Computed values

We ran RPBE on r2SCAN geometries on lithium hopping between interstitial positions in titanium silicide TiSi (space group #62) (axes b < c < a) (remark: not checked against measurements) and found that its migration energy along [010] is 1.56 eV, its barrier to long-range 3D migration is 1.97 eV and its formation energy of the highest transition state for Li migration, referenced to bulk Li is 4.24 eV.
When chromium diffusion by exchange with a vacancy in hafnium carbide HfC (space group #225) (on the Hf sublattice, in a pair with one Hf vacancy) is calculated with DFT (r2SCAN) (remark: not checked against measurements; a lower path may be missing; activation energies built on it missed their lab check), the barrier to long-range 3D migration is 5.21 eV and the maximum saddle-point energy of the dopant-moving jumps, with the lowest dopant–vacancy pair as zero is 4.95 eV.
We ran DFT (r2SCAN) on adsorbed atomic W on Si/W-terminated WSi₂(110) (C11b phase) (unreconstructed surface) (remark: this method missed its lab check on pure metals' adatoms; its lowest form is W on Si's site plus Si adatom; uses lower magnetic states in which it wasn't relaxed; this ideal face wouldn't be stable in equilibrium) and found that its migration barrier along [1̄10] is 2.32 eV, its migration barrier along [1̄10] relative to the lowest metastable state on the path is 0.40 eV, its migration barrier perpendicular to [1̄10] is 2.23 eV and its energy barrier for migration transverse to [1̄10] from the lowest metastable minimum on the path is 0.31 eV.
When silicon hopping between interstitial positions in tungsten nitride W₂N (space group #141) is calculated with RPBE on r2SCAN geometries (remark: not checked against measurements; the host's order may not be its lowest; a lower, disordered structure isn't counted), the migration barrier within the (001) plane is 1.80 eV, the barrier to long-range 3D migration is 2.45 eV and the formation energy of the highest transition state for Si migration, referenced to bulk Si is 5.74 eV.
We ran DFT-PBEsol on the La adatom on ThSi₂-structured LaSi₂(101) with Si termination (lowest-energy surface reconstruction found within the (1×1) cell) (remark: the same calculation in r2SCAN missed its lab check on pure metals' adatoms; its lowest form is La on Si's site plus Si adatom; a lower path may exist; this form of the face wouldn't be stable in equilibrium) and found that its migration barrier along [010] is 0.93 eV, its E_a of diffusion ∥ [010], formation energy included, stoichiometric crystal at 300 °C is 2.48 eV, its TS energy along [010] relative to the unreconstructed defect is 0.61 eV, its migration barrier perpendicular to [010] is 1.05 eV, its Q_⊥ (E_f + E_m) for diffusion perpendicular to [010], stoichiometric crystal at 300 °C is 2.61 eV and its energy barrier for migration transverse to [010] from the lowest metastable minimum on the path is 0.73 eV.
We ran PBEsol on r2SCAN geometries on cobalt hopping between interstitial positions in tantalum nitride Ta₅N₆ (space group #193) (remark: not checked against measurements; a lower path may be missing; may be a little too low, as the path may rely on the cell's periodic images) and found that its migration barrier within the (001) plane is 3.68 eV, its upper bound on the migration barrier for three-dimensional diffusion is 6.47 eV and its formation energy of the highest transition state for Co migration, referenced to bulk Co is 6.41 eV.
When germanium hopping between interstitial positions in tantalum nitride TaN (space group #187) is calculated with DFT (r2SCAN) (remark: not checked against measurements), the migration barrier within the (001) plane is 3.83 eV, the upper bound on the migration barrier for three-dimensional diffusion is 5.54 eV, the formation energy of the highest transition state for Ge migration, referenced to bulk Ge is 14.02 eV, the energy of the true interstitial relative to the lowest-energy configuration, in which it occupies a host site is 2.96 eV and the interstitial migration energy E_m along a path that never takes a substitutional site is 1.62 eV.
When sodium hopping between interstitial positions in rhodium silicide RhSi (space group #62) (lattice parameters b < a < c) is calculated with PBEsol on r2SCAN geometries (remark: not checked against measurements), the migration energy along [010] is 1.05 eV, the migration barrier within the (100) plane is 1.34 eV, the barrier to long-range 3D migration is 1.67 eV, the formation energy of the highest transition state for Na migration, referenced to bulk Na is 5.71 eV, the energy of the true interstitial relative to the lowest-energy configuration, in which it occupies a host site is 0.24 eV and the interstitial migration energy E_m along a path that never takes a substitutional site is 1.10 eV.
We ran optB86b-vdW on r2SCAN geometries on lanthanum diffusion by exchange with a vacancy in molybdenum silicide Mo₃Si (space group #223) (on the Mo sublattice, in a pair with one Mo vacancy) (remark: not checked against measurements; activation energies built on it missed their lab check) and found that its migration energy along [010] is 4.71 eV, its upper bound on the migration barrier for three-dimensional diffusion is 5.08 eV and its maximum saddle-point energy of the dopant-moving jumps, with the lowest dopant–vacancy pair as zero is 4.71 eV.
When diffusion of the Si self-interstitial along the coincidence interface of Si-terminated NiSi2(111) with Ta-terminated WC-type TaN(0001) (domain-matched at 7:12 surface unit cells, 10.9° twist, TaN carrying strains of -1% and -1%) is calculated with RPBE (remark: the same calculation in r2SCAN missed its lab check; an idealized interface; a path might leave an antisite behind), the migration barrier along [1̄01] is 1.57 eV and the migration barrier along [12̄1] is 1.57 eV.
We ran RPBE on r2SCAN geometries on rhodium diffusion by exchange with a vacancy in intermetallic OsAl (space group #221) (on the Al sublattice, in a pair with one Al vacancy) (remark: not checked against measurements; a lower, disordered structure isn't counted; an upper bound; activation energies built on it missed their lab check) and found that its barrier to long-range 3D migration is 4.21 eV and its maximum saddle-point energy of the dopant-moving jumps, with the lowest dopant–vacancy pair as zero is 1.90 eV.
We ran DFT (r2SCAN) on iridium diffusion by exchange with a vacancy in tantalum nitride Ta₂N (space group #162) (on the Ta sublattice, in a pair with one Ta vacancy) (remark: not checked against measurements; activation energies built on it missed their lab check) and found that its migration barrier within the (001) plane is 3.14 eV, its upper bound on the migration barrier for three-dimensional diffusion is 3.22 eV and its maximum saddle-point energy of the dopant-moving jumps, with the lowest dopant–vacancy pair as zero is 1.91 eV.
We ran optB86b-vdW on r2SCAN geometries on rhodium diffusion by exchange with a vacancy in niobium boride NbB₂ (space group #191) (on the Nb sublattice, in a pair with one Nb vacancy) (remark: not checked against measurements; activation energies built on it missed their lab check) and found that its migration barrier within the (001) plane is 4.55 eV, its upper bound on the migration barrier for three-dimensional diffusion is 7.81 eV and its maximum saddle-point energy of the dopant-moving jumps, with the lowest dopant–vacancy pair as zero is 1.47 eV.
When tin diffusion by exchange with a vacancy in intermetallic ScAl (space group #221) (starting from an Sn_Sc–V_Sc pair, whose minimum-energy arrangement puts Sn on the Al sublattice) is calculated with DFT (r2SCAN) (remark: not checked against measurements; the whole cell distorts, so it may depend on the cell's size; an upper bound; activation energies built on it missed their lab check), the barrier to long-range 3D migration is 1.55 eV and the maximum saddle-point energy of the dopant-moving jumps, with the lowest dopant–vacancy pair as zero is 1.47 eV.
When Ta migration by the vacancy mechanism in W (space group Im-3m) (path: the lowest for long-range travel, on W's site, paired with a vacancy of W) is calculated with DFT-PBEsol, the migration energy ΔE_m is 1.74 eV.
When silver diffusion by exchange with a vacancy in hafnium boride HfB₂ (space group #191) (on the Hf sublattice, in a pair with one Hf vacancy) is calculated with DFT (r2SCAN) (remark: not checked against measurements; activation energies built on it missed their lab check), the migration barrier within the (001) plane is 5.07 eV, the upper bound on the migration barrier for three-dimensional diffusion is 9.02 eV and the maximum saddle-point energy of the dopant-moving jumps, with the lowest dopant–vacancy pair as zero is 0.58 eV.
When S migration by the interstitial mechanism in wurtzite BeO (space group P63mc) (path: the lowest for long-range travel, charge -2) is calculated with DFT (r2SCAN) (remark: not checked against measurements), the migration energy ΔE_m is 3.64 eV, the pressure derivative of the migration barrier, dE_m/dP is 2.8 Å3, the dE_m/dε for in-plane biaxial strain, (001) plane (ε > 0 in tension) is -251 meV/%, the (∂E_m/∂ε)_min over orientations, uniaxial stress along [100], tension positive is -239 meV/% and the (∂E_m/∂ε)_max over orientations, uniaxial stress along [100], tension positive is 75 meV/%.
When vacancy-assisted diffusion of substitutional lithium on zinc sites in cubic ZnS (path: the lowest for long-range travel, charge -3) is calculated with DFT (r2SCAN) (remark: the pair may not be bound; not checked against measurements), the migration energy ΔE_m is 1.19 eV, the pressure derivative of the migration barrier, dE_m/dP is -1.4 Å3, the minimum ∂E_m/∂ε_biax over orientations, (001) plane, tensile strain positive is -31 meV/%, the maximum ∂E_m/∂ε_biax over orientations, (001) plane, tensile strain positive is 78 meV/%, the (∂E_m/∂ε)_min over orientations, uniaxial stress along [110], tension positive is -17 meV/% and the (∂E_m/∂ε)_max over orientations, uniaxial stress along [110], tension positive is 54 meV/%.
When diffusion of the pair of substitutional P and a vacancy on Si sites along the (211) twin boundary in C11b MoSi2 is calculated with DFT (r2SCAN) (remark: not checked against measurements), the migration barrier along [12̄0] is 1.30 eV, the migration barrier along [215̄] is 1.30 eV and the lowest activation energy for migration along the boundary minus that in the bulk is 0.44 eV.
We ran optB86b-vdW on r2SCAN geometries on beryllium diffusion by exchange with a vacancy in tantalum carbide TaC (space group #225) (on the C sublattice, in a pair with one C vacancy) (remark: not checked against measurements; activation energies built on it missed their lab check) and found that its barrier to long-range 3D migration is 2.72 eV and its maximum saddle-point energy of the dopant-moving jumps, with the lowest dopant–vacancy pair as zero is 2.72 eV.
We ran DFT (r2SCAN) on tantalum diffusion by exchange with a vacancy in Hf (space group #194) (on the Hf sublattice, in a pair with one Hf vacancy) (remark: not checked against measurements) and found that its migration barrier within the (001) plane is 1.10 eV, its upper bound on the migration barrier for three-dimensional diffusion is 1.22 eV, its maximum saddle-point energy of the dopant-moving jumps, with the lowest dopant–vacancy pair as zero is 1.10 eV and its solute–vacancy binding energy (positive = attractive) is 0.10 eV.
We ran DFT-PBEsol on diffusion of the pair of substitutional Zn and a vacancy on Si sites along the (011) twin boundary in C54 TiSi2 (axis convention a < b < c (shortest to longest)) (remark: not checked against measurements) and found that its migration barrier along [100] is 0.93 eV, its migration barrier along [011̄] is 0.95 eV, its lowest activation energy for migration along the boundary minus that in the bulk is 0.01 eV and its migration barrier in the easiest direction minus the bulk's, plus the segregation energy is -0.53 eV.
We ran DFT (r2SCAN) on Zr migration by the vacancy mechanism in Ti2CN (space group I41/amd) (an ordered alloy, on Ti's site, paired with a vacancy of Ti) (remark: not checked against measurements; activation energies built on it missed their lab check) and found that its migration energy along [100] is 4.67 eV, its upper bound on the migration barrier for three-dimensional diffusion is 5.02 eV and its maximum saddle-point energy of the dopant-moving jumps, with the lowest dopant–vacancy pair as zero is 4.25 eV.
When zinc hopping between interstitial positions in cobalt silicide CoSi₂ (space group #225) is calculated with RPBE on r2SCAN geometries (remark: not checked against measurements), the barrier to long-range 3D migration is 2.52 eV and the formation energy of the highest transition state for Zn migration, referenced to bulk Zn is 4.12 eV.